DFT results

optB88-vdW//rev-vdW-DF2 run on Al(ads) on RuAl(110), mixed Al–Ru termination, A = 1.01 nm² (remark: not checked against measurements) finished: mean formation energy per adsorbate at 1.0 per nm², against Al(s) = -0.93 eV, mean formation energy per adsorbate at 3.9 per nm², against Al(s) = -0.97 eV, mean formation energy per adsorbate at 5.9 per nm², against Al(s) = -0.96 eV, mean formation energy per adsorbate at 7.9 per nm², against Al(s) = -0.98 eV, mean formation energy per adsorbate at 8.9 per nm², against Al(s) = -0.91 eV, mean formation energy per adsorbate at 9.9 per nm², against Al(s) = -0.86 eV